Formula; Space group; System; Theory; Remark; Result
hydroxylated wurtzite ZnO(0001) (5.6 bridging OH/nm²); -; 1.08 nm² supercell; HSE06-D3(BJ)//r2SCAN+rVV10; the polar slab has an unscreened field; "highest occupied state of the slab referenced to the vacuum level -4.99 eV; energy of the slab's lowest empty electronic level with the vacuum level at zero -2.13 eV"
Si(100)-(2×1), with one H on each dimer atom; -; reaction Si-H* + SiH4 → Si-SiH3* + H2, 1.18 nm² cell; rev-vdW-DF2//r2SCAN+rVV10; r2SCAN+rVV10 missed its lab check on barriers; "ΔE‡ (from the adsorbed state) 2.43 eV; apparent barrier (transition state vs. separated reactants) 2.23 eV"
alpha-cristobalite SiO2 (101) surface carrying 4.9 × 10¹⁴ single silanols/cm²; -; band of the torsion of CH3 bonded to C (one mode per cell) at the reacting site after the step O-H* + Si(nPr)Cl3 → O-Si(nPr)Cl2* + HCl, cell area 1.6 nm²; rev-vdW-DF2; "not checked against measurements; the product may have lower forms; less sure, as it couples to atoms that were held"; infrared intensity I⊥ (per cell, field perpendicular to the surface plane) 1.7 km/mol
cleavage of the VO(OH)2–OH bond in gas-phase VO(OH)3; -; -; r2SCAN-D4//ωB97X-D3(BJ); not checked against measurements; bond strength (BDE, 0 K) 4.31 eV
an O vacancy with added N near the interface of amorphous SiO2 on amorphous InGaZnO4 (model 2); -; 0.5 Å into the amorphous InGaZnO4 from interface 1; HSE06; one site in one model; "net spin polarization N↑ − N↓ in charge state -1 0.00 μ_B; d(N–Si), shortest bond of the N atom, q = -1 1.711 Å; IAO charge of the N atom, charge state -1 -1.36 e"
layer of F adatoms on the Si-terminated (112) surface of tetragonal WSi2; -; surface cell area 1.24 nm²; rev-vdW-DF2; the surface itself rearranges; "Φ at 7.2 adsorbates per nm² 6.20 eV; Δq_Bader per adsorbate (mean, negative for electron gain) at 7.2 nm⁻² -0.85 e; Φ at 9.6 adsorbates per nm² 6.41 eV; Δq_Bader per adsorbate (mean, negative for electron gain) at 9.6 nm⁻² -0.85 e; Φ at 12.1 adsorbates per nm² 6.52 eV; Δq_Bader per adsorbate (mean, negative for electron gain) at 12.1 nm⁻² -0.85 e"
bare WC(0001), ending in W; -; (dimethylamino)trimethylsilane adsorbed, 0.88 nm² cell; r2SCAN+rVV10; a lower, reacted state exists; "shortest nitrogen–tungsten distance, from the molecule to the surface 2.45 Å; maximum adsorption-induced Si–N bond stretching in the molecule 5 %; net Bader charge of the adsorbed molecule -0.11 e"
HfF4(100); -; ligand transfer F* + SiCl(CH3)3 → Cl* + SiF(CH3)3, which hands Cl to a top Hf atom (originally bonded to 6 F), 1.52 nm² surface cell; r2SCAN+rVV10; not checked against measurements; "energy of adsorption before the reaction step (negative if bound) -1.13 eV; energy of the separated products relative to the separated reactants -0.16 eV; reaction energy from the separated reactants to the adsorbed products, before desorption -1.13 eV; desorption energy of the volatile product 0.97 eV"
the reaction AlFI* → AlF* + I* on Al/Co-terminated CoAl(110); -; -; RPBE//rev-vdW-DF2; a bond is so stretched that an adsorbate may be little more than its pieces; activation barrier relative to the adsorbed reactant 0.19 eV
BP; F-43m, No. 216; (110) APB, periodic images 30 Å apart; TASK on r2SCAN geometries; not checked against measurements; "theoretical decrease in band gap 0.169 eV; valence band edge shift with respect to the perfect crystal 0.028 eV; conduction-band-edge shift with respect to the defect-free crystal, ΔE_CBM -0.142 eV"
Al_Hf in a stack of (010)-oriented m-HfO2 between (111)-oriented Pt electrodes; -; site in the monoclinic-phase HfO2 film with 7 O bonds, 10.5 Å from the electrode's outermost plane at interface 2, 9.4×10¹³ cm⁻²; LAK; "one site in one model; run without spin; not checked against measurements"; formation energy at the electrode's Fermi level, against fcc Al and hcp Hf 3.23 eV
dissociative electron attachment to gas-phase SiF2BrI yielding I⁻ and SiF2Br; -; -; r2SCAN-D4//ωB97X-D3(BJ); not checked against measurements; thermochemical onset at 0 K 0.14 eV